Computed values

[DFT-PBEsol] Sc₄GaC₂Bi (P6̄m2), (112̄0) face, 6.7 Å film: specific surface energy = 1.4 J/m2
[DFT-r2SCAN] ZnSe (R3m), (112̄0) face, 8.0 Å film: specific surface energy = 0.4 J/m2; vs expt.: ZnSe (F-43m): surface energy 0.6 J/m² ((110) face, fracture energy, fracture experiments)
[PET-OMAD-S (machine-learned potential)] Mg2YIn3 (Cmmm), (100) surface, 9.0 Å film: specific surface energy = 0.8 J/m2
[DFT-PBEsol] K₂CuCoH₆ (P3̄m1), (112̄0) face, 5.6 Å film: specific surface energy = 0.4 J/m2
[SevenNet-l3i5 (machine-learned potential)] MnGa2O4 (C2/m), (010) surface, 7.5 Å film (remark: not the ground state): specific surface energy = 1.0 J/m2
[DFT-PBEsol] Sc₃Se₂S (Immm), (1 0 0) face, 7.5 Å film: specific surface energy = 1.0 J/m2
[DFT-PBEsol] CsBr₃ (Pnma), (0 1 0) face, 13.1 Å film: specific surface energy = 0.1 J/m2
[DFT-r2SCAN] CrCoB (Fmmm), (1 1 0) face, 3.5 Å film (remark: doubtful): specific surface energy = 2.7 J/m2
[DFT-HSE06] Cu5Al4 (I4/mmm), (110) surface, 5.6 Å film (remark: doubtful: it includes the strain energy of another functional's geometry): specific surface energy = 1.4 J/m2
[DFT-HSE06] Fe₅Si (P3̄m1), (112̄0) face, 3.9 Å film (remark: doubtful: it includes the strain energy of another functional's geometry): specific surface energy = 1.9 J/m2
[DFT-r2SCAN] Cu₂InAlTe₄ (I4̄), (1 0 0) face, 6.1 Å film: specific surface energy = 0.6 J/m2
[WC] RbO₂F₂ (C2/m), (1 0 0) face, 10.0 Å film (remark: doubtful: it includes the strain energy of another functional's geometry): specific surface energy = 0.1 J/m2
[DFT-PBEsol] Mg₅Ga₂ (C2/c), (0 0 1) face, 11.3 Å film: specific surface energy = 0.8 J/m2
[DFT (LDA)] MgSc2SnO6 (P-3m1), (10-10) surface, 8.7 Å film (remark: doubtful: it includes the strain energy of another functional's geometry): specific surface energy = 1.1 J/m2
[DFT-HSE06] CoNiAs (F4̄3m), (1 1 0) face, 9.5 Å film (remark: doubtful: it includes the strain energy of another functional's geometry): specific surface energy = 1.4 J/m2
[DFT-r2SCAN] IrB₃ (P6₃/mmc), (112̄0) face, 7.3 Å film: specific surface energy = 2.0 J/m2
[HSE03] Mg₃La₄Co₂ (P2/m), (1 1 0) face, 9.9 Å film (remark: doubtful: it includes the strain energy of another functional's geometry): specific surface energy = 0.9 J/m2
[DFT-PBEsol] SmTl₃ (Pm3̄m), (1 1 1) face, 8.2 Å film: specific surface energy = 0.6 J/m2
[vdW-DF2] Cd₃Zn₂S₃Te₂ (Cm), (0 1 0) face, 6.3 Å film (remark: doubtful: it includes the strain energy of another functional's geometry): specific surface energy = 0.3 J/m2
[DFT-r2SCAN] Sn₂Si₃C₄Ge (Imm2), (0 1 0) face, 3.4 Å film: specific surface energy = 0.8 J/m2
[SCAN+rVV10] CaRu₂O₆ (P3̄1m), (112̄0) face, 7.8 Å film (remark: doubtful: it includes the strain energy of another functional's geometry): specific surface energy = 1.1 J/m2
[DFT-PBEsol] Ti₃PN (Cmcm), (1 1 0) face, 6.0 Å film: specific surface energy = 2.6 J/m2
[DFT-PBEsol] Ti₄W (P2₁/m), (0 1 0) face, 4.6 Å film: specific surface energy = 2.2 J/m2
[MACE-MPA-0 (machine-learned potential)] LaRuFeP₂ (I4̄m2), (1 0 0) face, 5.9 Å film: specific surface energy = 1.5 J/m2
[MACE-MPA-0 (machine-learned potential)] Cs₂AgCuBr₆ (I4/mmm), (1 0 0) face, 7.4 Å film: specific surface energy = 0.1 J/m2
[DFT-r2SCAN] Mg₂AuSn (P4/mmm), (1 1 0) face, 11.5 Å film: specific surface energy = 0.7 J/m2
[mBEEF] RbCrSe2 (P-3m1), (11-20) surface, 7.6 Å film (remark: doubtful: it includes the strain energy of another functional's geometry): specific surface energy = 0.4 J/m2
[DFT-PBEsol] HfNiGe (Pnma), (0 1 0) face, 5.7 Å film: specific surface energy = 2.4 J/m2
[PET-OMAD-S (machine-learned potential)] TaV₅C₆ (C2/m), (0 1 0) face, 8.9 Å film: specific surface energy = 3.2 J/m2
[MS1] CrBO₄ (I4̄), (1 0 0) face, 4.6 Å film: specific surface energy = 0.5 J/m2
[DFT (LDA)] AlNbO₄ (I4₁md), (1 1 0) face, 9.1 Å film (remark: doubtful: it includes the strain energy of another functional's geometry): specific surface energy = 1.3 J/m2
[DFT-PBEsol] NiPS (P21/c), (001) surface, 10.9 Å film: specific surface energy = 0.5 J/m2